First-principles data

When BaZnGaF7 [P21/c] is calculated with r2SCAN shifted to the HSE06 gap, the energy at which direct absorption first reaches 1 per micrometre is 8.32 eV, the calculated absorption onset energy minus bandgap is 0.91 eV, the energy at which direct absorption first reaches 10 per micrometre is 9.00 eV, the direct contribution to the absorption coefficient at 589 nm is 0.00 per μm and the ideal PCE at 0.5 μm absorber thickness (direct transitions only) is 0.0 %.
When MgBi2 [I4/mmm] is calculated with r2SCAN+rVV10, the magnitude of e²qQ/h at the Bi site is 307 MHz and the maximum bismuth nuclear quadrupole resonance (NQR) frequency is 51.2 MHz.